DFT results

With r2SCAN+rVV10//rev-vdW-DF2, we obtain for AlCp adsorbed on Al-terminated RuAl(100) (remark: the same calculation in rev-vdW-DF2 missed its lab check on binding energies) an adsorption free energy in the harmonic approximation at 200 °C and 10 Pa of 0.18 eV, an adsorption free energy in the harmonic approximation at 300 °C and 10 Pa of 0.40 eV and an adsorption free energy in the harmonic approximation at 400 °C and 10 Pa of 0.63 eV.
Calculations on MoH2Cp2 adsorbed on Mo(321) with r2SCAN+rVV10//rev-vdW-DF2 (remark: the same calculation in rev-vdW-DF2 missed its lab check on binding energies) yield an adsorption free energy in the harmonic approximation at 200 °C and 10 Pa of -3.89 eV, an adsorption free energy in the harmonic approximation at 300 °C and 10 Pa of -3.62 eV and an adsorption free energy in the harmonic approximation at 400 °C and 10 Pa of -3.35 eV.
Calculations on the cyclo[CH₂CH₂CH₂CH₂CH₂CH₂CHCH] surface species on copper (111) with optB88-vdW//rev-vdW-DF2 (remark: the same calculation in rev-vdW-DF2 missed its lab check on binding energies) yield an adsorption free energy in the harmonic approximation at 200 °C and 10 Pa of 0.40 eV, an adsorption free energy in the harmonic approximation at 300 °C and 10 Pa of 0.67 eV and an adsorption free energy in the harmonic approximation at 400 °C and 10 Pa of 0.93 eV.
Calculations on CH₃CH₂CH₃* on Rh(211) with r2SCAN+rVV10//rev-vdW-DF2 (remark: the same calculation in rev-vdW-DF2 missed its lab check on binding energies; the slab's lower magnetic state isn't used) yield an adsorption free energy in the harmonic approximation at 200 °C and 10 Pa of 0.36 eV, an adsorption free energy in the harmonic approximation at 300 °C and 10 Pa of 0.58 eV and an adsorption free energy in the harmonic approximation at 400 °C and 10 Pa of 0.81 eV.
Calculations on an HEtCp molecule adsorbed on the (111) surface of iridium (EtCpH: 1-ethylcyclopentadiene) with r2SCAN+rVV10//rev-vdW-DF2 (remark: the same calculation in rev-vdW-DF2 missed its lab check on binding energies) yield an adsorption free energy in the harmonic approximation at 200 °C and 10 Pa of -1.51 eV, an adsorption free energy in the harmonic approximation at 300 °C and 10 Pa of -1.20 eV and an adsorption free energy in the harmonic approximation at 400 °C and 10 Pa of -0.89 eV.
With rev-vdW-DF2, we obtain for Al(CH₃)ClI on Al/Sc-terminated Al₃Sc(111) (remark: this method missed its lab check on binding energies; some starts fell apart, so it may be short-lived) an adsorption free energy in the harmonic approximation at 200 °C and 10 Pa of -0.73 eV, an adsorption free energy in the harmonic approximation at 300 °C and 10 Pa of -0.46 eV and an adsorption free energy in the harmonic approximation at 400 °C and 10 Pa of -0.20 eV.
With r2SCAN+rVV10//rev-vdW-DF2, we obtain for Al(acetylacetonate)I2/IrAl(110) (Al/Ir-terminated) (acac: acetylacetonate) (remark: the same calculation in rev-vdW-DF2 missed its lab check on binding energies; some starts fell apart, so it may be short-lived) an adsorption free energy in the harmonic approximation at 200 °C and 10 Pa of -1.25 eV, an adsorption free energy in the harmonic approximation at 300 °C and 10 Pa of -0.90 eV and an adsorption free energy in the harmonic approximation at 400 °C and 10 Pa of -0.57 eV.
Calculations on SiHF₃ adspecies on the Si termination of C54 TiSi₂(111) with r2SCAN+rVV10//rev-vdW-DF2 (remark: the same calculation in rev-vdW-DF2 missed its lab check on binding energies; a pose with a barely broken bond is lower; some starts fell apart, so it may be short-lived) yield an adsorption free energy in the harmonic approximation at 200 °C and 10 Pa of 0.89 eV, an adsorption free energy in the harmonic approximation at 300 °C and 10 Pa of 1.10 eV and an adsorption free energy in the harmonic approximation at 400 °C and 10 Pa of 1.31 eV.
With rev-vdW-DF2, we obtain for cyclo[C(CHCH3)CHCHCHCH] adsorbed on Ru(0001) (remark: this method missed its lab check on binding energies) an adsorption free energy in the harmonic approximation at 200 °C and 10 Pa of -2.33 eV, an adsorption free energy in the harmonic approximation at 300 °C and 10 Pa of -2.03 eV and an adsorption free energy in the harmonic approximation at 400 °C and 10 Pa of -1.73 eV.
With RPBE//rev-vdW-DF2, we obtain for SiH₄ bound to the Si-terminated (210) face of TiSi (unit cell with b < c < a) (remark: the same calculation in rev-vdW-DF2 missed its lab check on binding energies) an adsorption free energy in the harmonic approximation at 200 °C and 10 Pa of 0.71 eV, an adsorption free energy in the harmonic approximation at 300 °C and 10 Pa of 0.95 eV and an adsorption free energy in the harmonic approximation at 400 °C and 10 Pa of 1.19 eV.
With r2SCAN+rVV10//rev-vdW-DF2, we obtain for MoCl₃ adspecies on the Si termination of Mo₅Si₃(110) (remark: the same calculation in rev-vdW-DF2 missed its lab check on binding energies) an adsorption free energy in the harmonic approximation at 200 °C and 10 Pa of -3.30 eV, an adsorption free energy in the harmonic approximation at 300 °C and 10 Pa of -3.00 eV and an adsorption free energy in the harmonic approximation at 400 °C and 10 Pa of -2.71 eV.
Calculations on SiBrCl3 adsorbed on Si-terminated tetragonal WSi2(112) with r2SCAN+rVV10//rev-vdW-DF2 (remark: the same calculation in rev-vdW-DF2 missed its lab check on binding energies) yield an adsorption free energy in the harmonic approximation at 200 °C and 10 Pa of 0.80 eV, an adsorption free energy in the harmonic approximation at 300 °C and 10 Pa of 1.04 eV and an adsorption free energy in the harmonic approximation at 400 °C and 10 Pa of 1.29 eV.
With rev-vdW-DF2, we obtain for CH₃F on the Si-terminated PtSi(011) surface (axes b < a < c) (remark: this method missed its lab check on binding energies) an adsorption free energy in the harmonic approximation at 200 °C and 10 Pa of 0.75 eV, an adsorption free energy in the harmonic approximation at 300 °C and 10 Pa of 0.94 eV and an adsorption free energy in the harmonic approximation at 400 °C and 10 Pa of 1.12 eV.
Calculations on N(CH₃)₃ on Al/Ni-terminated NiAl(110) with rev-vdW-DF2 (remark: this method missed its lab check on binding energies) yield an adsorption free energy in the harmonic approximation at 200 °C and 10 Pa of 0.28 eV, an adsorption free energy in the harmonic approximation at 300 °C and 10 Pa of 0.53 eV and an adsorption free energy in the harmonic approximation at 400 °C and 10 Pa of 0.78 eV.
Calculations on Rh(CH₂CHCH₂)(CO)₂ on Al/Rh-terminated RhAl(110) with r2SCAN+rVV10//rev-vdW-DF2 (remark: the same calculation in rev-vdW-DF2 missed its lab check on binding energies) yield an adsorption free energy in the harmonic approximation at 200 °C and 10 Pa of -1.86 eV, an adsorption free energy in the harmonic approximation at 300 °C and 10 Pa of -1.57 eV and an adsorption free energy in the harmonic approximation at 400 °C and 10 Pa of -1.27 eV.
Calculations on adsorbed Zn atom on W(110) with optB88-vdW//rev-vdW-DF2 (remark: the same calculation in rev-vdW-DF2 missed its lab check on binding energies) yield an adsorption free energy in the harmonic approximation at 200 °C and 10 Pa of -0.49 eV, an adsorption free energy in the harmonic approximation at 300 °C and 10 Pa of -0.29 eV and an adsorption free energy in the harmonic approximation at 400 °C and 10 Pa of -0.10 eV.
Calculations on CH₃I adspecies on the Si termination of CoSi₂(111) with r2SCAN+rVV10//rev-vdW-DF2 (remark: the same calculation in rev-vdW-DF2 missed its lab check on binding energies) yield an adsorption free energy in the harmonic approximation at 200 °C and 10 Pa of 0.46 eV, an adsorption free energy in the harmonic approximation at 300 °C and 10 Pa of 0.68 eV and an adsorption free energy in the harmonic approximation at 400 °C and 10 Pa of 0.90 eV.
With optB88-vdW//rev-vdW-DF2, we obtain for Al(N(CH₃)₂)2F adsorbed on the Al-terminated γ-TiAl(110) surface (remark: the same calculation in rev-vdW-DF2 missed its lab check on binding energies) an adsorption free energy in the harmonic approximation at 200 °C and 10 Pa of -1.37 eV, an adsorption free energy in the harmonic approximation at 300 °C and 10 Pa of -1.05 eV and an adsorption free energy in the harmonic approximation at 400 °C and 10 Pa of -0.73 eV.
Calculations on CO2 adsorbed on Si-terminated tetragonal MoSi2(112) with rev-vdW-DF2 (remark: this method missed its lab check on binding energies) yield an adsorption free energy in the harmonic approximation at 200 °C and 10 Pa of 0.35 eV, an adsorption free energy in the harmonic approximation at 300 °C and 10 Pa of 0.61 eV and an adsorption free energy in the harmonic approximation at 400 °C and 10 Pa of 0.86 eV.
Calculations on HCl adsorbed on Co(0001) with optB88-vdW//rev-vdW-DF2 (remark: the same calculation in rev-vdW-DF2 missed its lab check on binding energies) yield an adsorption free energy in the harmonic approximation at 200 °C and 10 Pa of 0.68 eV, an adsorption free energy in the harmonic approximation at 300 °C and 10 Pa of 0.86 eV and an adsorption free energy in the harmonic approximation at 400 °C and 10 Pa of 1.04 eV.
With rev-vdW-DF2, we obtain for Al(CH3CH(CH2)CH3)2Cl adsorbed on Al-terminated θ-CuAl2(001) (remark: this method missed its lab check on binding energies) an adsorption free energy in the harmonic approximation at 200 °C and 10 Pa of -0.20 eV, an adsorption free energy in the harmonic approximation at 300 °C and 10 Pa of 0.09 eV and an adsorption free energy in the harmonic approximation at 400 °C and 10 Pa of 0.37 eV.
Calculations on the HCl adsorbate on a Ni/Si-terminated NiSi(010) slab (bulk axes b < a < c) with r2SCAN+rVV10//rev-vdW-DF2 (remark: the same calculation in rev-vdW-DF2 missed its lab check on binding energies) yield an adsorption free energy in the harmonic approximation at 200 °C and 10 Pa of 0.66 eV, an adsorption free energy in the harmonic approximation at 300 °C and 10 Pa of 0.85 eV and an adsorption free energy in the harmonic approximation at 400 °C and 10 Pa of 1.04 eV.
Calculations on SiI3N(C(CH3)(NCH3))(CH3) adsorbed on Ru/Si-terminated CsCl-type RuSi(110) with optB88-vdW//rev-vdW-DF2 (remark: the same calculation in rev-vdW-DF2 missed its lab check on binding energies; a lower, chelated state may have been missed) yield an adsorption free energy in the harmonic approximation at 200 °C and 10 Pa of 0.42 eV, an adsorption free energy in the harmonic approximation at 300 °C and 10 Pa of 0.76 eV and an adsorption free energy in the harmonic approximation at 400 °C and 10 Pa of 1.09 eV.
Calculations on Al(CH3CH(CH2)CH3)2Br adsorbed on Al-terminated Al3Ta(110) with optB88-vdW//rev-vdW-DF2 (remark: the same calculation in rev-vdW-DF2 missed its lab check on binding energies; some starts fell apart, so it may be short-lived) yield an adsorption free energy in the harmonic approximation at 200 °C and 10 Pa of -0.27 eV, an adsorption free energy in the harmonic approximation at 300 °C and 10 Pa of 0.04 eV and an adsorption free energy in the harmonic approximation at 400 °C and 10 Pa of 0.34 eV.